Computed values

r²SCAN ΔSCF on r²SCAN+rVV10 geometries gives a surface Ta atom (bonded to 5 N, and to Cl of the adsorbate; 0.7 Å below the adsorbate-free surface's top heavy atom; one of 2 alike) beside intact adsorbed MoO2Cl2 on clean cubic TaN(100) in a distorted geometry (areal coverage of 0.65 per square nanometer) (remark: its lab check passed, but had no case like this; the thin slab distorts; the surface is metastable, as it has a lower form; the slab is probably too thin, so it may be 0.4 eV off; its calibration, in a metal, may not carry over) a Ta 4f7/2 core-electron binding energy (CEBE) from EF on a scale anchored to one measured line of 24.12 eV.

r2SCAN gives an H atom (of a hydroxyl; nearest O at 0.977 and 1.92 Å; its O has Zn at 2.09 Å (which has 4 O), In at 2.28 Å (6 O), In at 2.52 Å (6 O)) at interstitial H (charge +1; as a hydroxyl; nearest metals Zn at 2.4 Å, Zn at 2.6 Å, In at 2.7 Å, Ga at 3.0 Å and In at 3.0 Å) in a-InGaZnO4 model prepared by cooling at 270 K/ps (remark: such values missed their lab check, which had only other elements; a learned potential made the glass; includes a lasting rearrangement of the glass) an electric quadrupole coupling constant C_Q of the ²H nucleus of 0.260 MHz and a quadrupolar asymmetry parameter ηQ of 0.07.

ωB97M-V/SMD//B3LYP-D4 predicts that the TS2 structure for aqueous-phase Si–O scission of Si(OH)3-OSiH3 (a molecular model of SiO2) by the NH2O⁻ anion (3 further explicit waters, etchant at 1 mol/L, associative path; at this point: Si-O breaks) has a Si-O WBO (bond to leaving group) of 0.22, an IAO partial charge of the central Si of 1.88 e and an IAO atomic charge on the departing O atom of -1.06 e.

HSE06 (relaxed in HSE06) gives an O vacancy in amorphous In-Ga-Zn oxide (In:Ga:Zn = 3:1:1) (Fermi level at the conduction band minimum, against ½O2) (remark: a learned potential made the glass; not checked against measurements) a sample-to-sample standard deviation of the sum of the lowest formation energy and the long-range migration barrier, charge state +2 of 0.27 eV.

ωB97M-V/SMD//B3LYP-D4 predicts that the aqueous cleavage of the Si-O bond of SiF3-OSiH3 (a cluster model of SiO2) by water (helped by F⁻) (3 further explicit waters, etchant at 1 mol/L, associative path) (remark: this method missed its lab check) has an electronic energy of the reactant complex relative to the isolated reactants of -30.5 kJ mol⁻¹, a ΔE_elec of the first intermediate (adduct) vs. separated reactants of -103.7 kJ mol⁻¹, a ΔEel(TS2, Si–O formation) vs. separated reactants of -84.6 kJ mol⁻¹, an electronic energy of the second reaction intermediate (adduct) measured from the reactants at infinite separation of -111.6 kJ mol⁻¹, an electronic energy change from the separate reactants to transition state 3 (2 hydrogen transfers) of -71.9 kJ mol⁻¹ and an IM3 adduct electronic energy (vs. free reactants) of -78.1 kJ mol⁻¹.

transition-state theory on optB88-vdW//r²SCAN+rVV10 (no better than guessing on published processes) gives the initial uptake of (1,3-cyclohexadiene)(p-cymene)ruthenium after the inhibitor acetic acid (100 Pa; a layer with a one-molecule gap in each cell wherever it stays, which leaves SiOCH with none) on bare Ru(0001) versus methylated amorphous SiO2 (SiOCH model) with 2.8 Si-CH3 per nm² and 1.4 OH per nm² (10 Pa precursor partial pressure) (remark: r2SCAN+rVV10 missed its lab check on sticking probabilities; first steps on ideal surfaces, not a film's selectivity; one patch of a glass that a learned potential made; the limits are for a further step that takes 1 s or no time; the slab may have a lower form; this approach missed its lab check on selectivity; uptake on Ru(0001) is rough; uptake on SiOCH may be too low) a lower bound on the uptake rate on Ru(0001) relative to that on SiOCH at 150 °C, as log10 of -12.9, a lower bound on the uptake rate on Ru(0001) relative to that on SiOCH at 250 °C, as log10 of -10.3, a lower bound on the uptake rate on Ru(0001) relative to that on SiOCH at 350 °C, as log10 of -8.6, an upper limit of log10(R_Ru(0001)/R_SiOCH) for uptake at 150 °C of -7.2, an upper limit of log10(R_Ru(0001)/R_SiOCH) for uptake at 250 °C of -3.3 and an upper limit of log10(R_Ru(0001)/R_SiOCH) for uptake at 350 °C of -0.5.

r²SCAN+rVV10 gives the reaction TiCl4 → TiCl3* + Cl* at a full inhibitor layer of acetic acid (bound by AcOH → C2H3O2* + ½ H2; 7.6 per nm²) on clean Ru(0001) (lateral cell area: 1.57 nm²) (remark: not checked against measurements; the adsorbed precursor is ionized, so this holds only at about one per cell; the inhibitors move aside, over an unknown barrier) a transition-state energy relative to the adsorbed state of 2.17 eV.

B3LYP-D4/C-PCM predicts that the cleavage of the Ga–As bond by H3PO4 in water for the Ga(OH)2(H2O)-AsH2 cluster model of GaAs (microsolvated by 6 extra waters, 1 mol/L etchant, metal binds the entering ligand first) (remark: this method missed its lab check; the metal has fewer neighbors than in many solids, so may react far more easily than its film; the metal may hold too few waters; ωB97M-V's barriers on metals are below measured ones) has a free energy rise between the two structures that determine the ωB97M-V barrier (25 °C) of 75.3 kJ mol⁻¹.

PBEsol ΔSCF on r²SCAN geometries predicts that substitutional carbon on the silicon site (CSi) in beta-Si3N4 (charge 0, atom: N with 1 C at 1.52 Å and 2 Si at 1.76 to 1.77 Å, 1.5 Å from the defect) (remark: such values missed their lab check) has a nitrogen 1s core-electron binding energy minus its value at the same site in the defect-free lattice of 0.54 eV and a ΔEB(N 1s) relative to the perfect-crystal N site average of 0.25 eV.

transition-state theory on ωB97M-V//r²SCAN+rVV10 predicts that (dimethylamino)trimethylsilane adsorbed on α-cristobalite SiO2(101) slab terminated with chlorine at 4.9 atoms/nm² (lateral cell area: 1.63 nm²) (remark: not checked against measurements) has a lg(k_des/s⁻¹), molecular desorption, T = 150 °C of 12.3.

HSE06 ΔSCF on r²SCAN+rVV10 geometries predicts that a Mg atom (in C5H5Mg; bonded to 5 C, and to Si of the surface) of the adsorbed product of the step Si-H* + MgCp2 → Si-Mg(C5H5)* + CpH on Si(100)-(2×1), with one H on each dimer atom (coverage 0.85 per nm²) (remark: its lab check passed, but had no case like this; its calibration, in a metal, may not carry over; the product may have lower forms) has a Mg 2p3/2 core-level binding energy (CLBE, from the surface's pre-adsorption vacuum level, aligned to one measured peak) of 55.41 eV.

r²SCAN ΔSCF on r²SCAN+rVV10 geometries predicts that a Xe atom (no bond to the surface) of reacted XeF2 (split into Xe (with no bond to the surface) and 2 × F (on Ge)) on bare (100)-oriented germanium surface with asymmetric dimers in a primitive (2×2) pattern (areal coverage of 0.78 per square nanometer) (remark: not checked against measurements; other products may be lower) has a shift in Xe 3d5/2 core ionisation energy relative to xenon attached to 2 F in XeF2 gas of -4.45 eV, an initial-state contribution to the Xe 3d5/2 core-level shift relative to Xe bonded to 2 F in gas-phase XeF2 of -2.55 eV and a Xe 3d5/2 core-level shift minus its initial-state part, relative to Xe bonded to 2 F in gas-phase XeF2 of -1.90 eV.

ωB97X-D3(BJ) gives gaseous 1-C4F8⁻ (doublet, anion of: octafluoro-1-butene) a length of the shortest C-F bond of 1.339 Å, a r_max(C–F) of 1.424 Å, a shortest bond distance r(C–C) of 1.432 Å and a max. bond length d(C-C) of 1.557 Å.

LAK predicts that L12 Al3Sc (space group Pm-3m, no. 221) (remark: not checked against measurements) has a ballistic conductance per unit area across the (001) plane of 0.580 ×10¹⁵ S/m², a ballistic conductance per unit area across the (110) plane of 0.570 ×10¹⁵ S/m², a ballistic conductance per unit area across the (111) plane of 0.545 ×10¹⁵ S/m² and an average Sharvin conductance per unit area over all plane orientations of 0.568 ×10¹⁵ S/m².

harmonic transition-state theory on rev-vdW-DF2 gives Ir(CH2CHCH2)(CO)3(ads) → Ir(CO)3(ads) + CH2CHCH2(ads) on Ir(111) (remark: this method missed its lab check on barriers; a bond is so stretched that an adsorbate may be little more than its pieces; a ligand is bound by another atom than usual; it probably has a faster way to split) a lg(k_fwd/s⁻¹) at 200 °C of 6.6, a lg(k_fwd/s⁻¹) at 300 °C of 7.5 and a lg(k_fwd/s⁻¹) at 400 °C of 8.2.

DLPNO-CCSD(T)/CBS//B3LYP-D4 plus ωB97M-V/SMD solvation gives acid hydrolysis of the Si–N bond in the silicon nitride cluster model Si(NH2)F2-NHSiH3 by H3O⁺ in aqueous solution (microsolvated by 3 extra waters, 1 mol/L etchant, associative route) (remark: this method missed its lab check; in ωB97M-V/SMD it lies below a neighboring minimum, so is no barrier from that side) a relative Gibbs energy of TS2 (hydrogen transfer, 25 °C, separated reactants as zero) of -8.1 kJ mol⁻¹.

r²SCAN-D4//ωB97X-D3(BJ) gives an intermediate of the gas-phase ligand exchange RuCp2 + AlCl3 → RuCpCl + AlCpCl2 (singlet state, old and new bonds both present) (remark: not checked against measurements) a ΔH(298 K) relative to separated reactants of 60.6 kJ mol⁻¹.

r²SCAN+rVV10 gives a 3-atom Ir cluster on chlorinated monoclinic HfO2(-111), with 2.3 terminal Cl and 6.9 bridging Cl per nm² (lowest-energy structure found, surface reactions included) (remark: an atom lies within the surface; it reacts with the surface, and a lower structure may well be missing) a min. d(Ir–Ir), intracluster of 2.48 Å, a min. distance to a surface oxygen atom of 2.11 Å, a sum of the Bader charges of the cluster atoms of -0.19 e, a sum of the Hirshfeld spin moments of the cluster atoms of 0.8 μB and a cluster–support adhesion energy, E_adh (gas-phase cluster fixed in the adsorbed geometry as reference, positive for binding) of 8.28 eV.

ωB97M-V//r²SCAN+rVV10 gives the reaction Ga(acac)2* + F* + Hacac(g) → Ga(acac)3* + HF(g) at a top Ga atom (originally bonded to 5 F) on a-GaF3 (lateral cell area of 1.39 nm²) (remark: not checked against measurements; a state may be metastable; crowded by its periodic images; one site of one small amorphous model) a ligand-uptake reaction energy of 0.02 eV.

binary-encounter-Bethe (BEB) theory on Hartree-Fock orbitals with an ωB97M-V threshold gives gaseous MoOCl(OEt) (name: chloro(ethoxo)oxomolybdenum) (remark: not checked against measurements; Hartree-Fock's electronic state may differ from DFT's) a total electron-impact ionization cross section at 70 eV of 14.5 Å², a total electron-impact ionization cross section at 100 eV of 14.5 Å², a total electron-impact ionization cross section at 200 eV of 12.0 Å², a total electron-impact ionization cross section at 500 eV of 7.25 Å² and a total electron-impact ionization cross section at 1000 eV of 4.45 Å².

HSE06 predicts that substitutional lead on the boron site (PbB) in hexagonal BN (each chemical potential set to the energy per atom of the pure element) (remark: not checked against measurements) has a formation energy with the Fermi level at midgap of 8.80 eV, an energetically most favorable charge state, Fermi level halfway between VBM and CBM of -1 e, a defect formation energy of the +1 charge state for EF at the valence band edge of 8.08 eV, a defect formation energy of the 0 charge state for EF at the valence band edge of 9.43 eV and a defect formation energy of the -1 charge state for EF at the valence band edge of 11.56 eV.

LAK on r²SCAN geometries gives Ge-doped 4H-SiC (P6₃mc, 1.56% of C sites substituted, 7.6×10²⁰ cm⁻³) (periodic supercell, dopant charge state q = 0, k site next to 4 Si, undoped r2SCAN cell parameters, site point group 3m, SOC not included) (remark: not checked against measurements; another form is close in energy, and other methods may prefer it) a free-carrier-to-dopant ratio n_free/N_dop (carriers in host bands) of 0.00.

PBEsol predicts that the band of the Si-Cl stretch of Cl bonded to Si (mixed with the motion of the slab's own bonds; 4 modes per cell) on Cl-terminated Si0.5Ge0.5(100)-(2×1) (one Cl per dimer atom) (lateral cell size 1.2 nm²) (remark: not checked against measurements; one random arrangement of the alloy) has an IR intensity per cell with the field normal to the surface of 53 km/mol.

r2SCAN gives the Σ3 (55-7)/(-1-13) asymmetric tilt boundary with a [1-10] tilt axis in diamond-structured C (remark: a lower structure may exist; may depend on the cell's size) a minimum C-C separation of 1.47 Å.